Simulation summary

Ni₂CuAl₃ (P2₁/m, no. 11), neutral Cu vacancy, 24-atom simulation cell by r2SCAN meta-GGA -> density of states within about 0.4 eV of the Fermi energy 0.307 states/eV per atom
FePdNi₆ (P6̄m2, no. 187), neutral Ni vacancy (site 2 of 2), 24-atom simulation cell by HISS (remark: doubtful: the cells may be in different spin or electronic states, so their differences needn't come from the stated change) -> density of states within about 0.4 eV of the Fermi energy 0.216 states/eV per atom, spin polarisation of the electronic states near the Fermi level -14.02 %, net spin magnetic moment per cell 25.75 Bohr magnetons
Zr6CuGaGe (P-6) by vdW-DF2 -> density of states within about 0.4 eV of the Fermi energy 1.237 states/eV per atom, mixing enthalpy with respect to P6̄2m Zr₆CuGa₂ and P6̄2m Zr₆CuGe₂ 0.861 meV atom⁻¹
IrPt₅Pd₄Si₅ (C2, no. 5), intermediate pair by r²SCAN+SOC -> density of states within about 0.4 eV of the Fermi energy 0.314 states/eV per atom
HfTi5Nb2N8 (I4/mmm) by vdW-DF-cx -> density of states within about 0.4 eV of the Fermi energy 0.445 states/eV per atom
Ag₆SnSb (P4/mmm, no. 123), neutral Sb vacancy, 32-atom simulation cell by AM05 -> density of states within about 0.4 eV of the Fermi energy 0.304 states/eV per atom
Ba3LaFe2O9 (P-3m1), neutral Ba vacancy (9-fold site), 30-atom cell by HSE06 hybrid DFT -> density of states within about 0.4 eV of the Fermi energy 0.049 states/eV per atom, spin polarisation of the electronic states near the Fermi level -11.60 %, net spin magnetic moment per cell 12 Bohr magnetons, largest atomic spin magnetic moment 2.952 Bohr magnetons
Ir₃Ni₅Si₈ (Cm, no. 8), neutral Ir vacancy (6-fold site), 32-atom simulation cell by HSE12 -> density of states within about 0.4 eV of the Fermi energy 0.146 states/eV per atom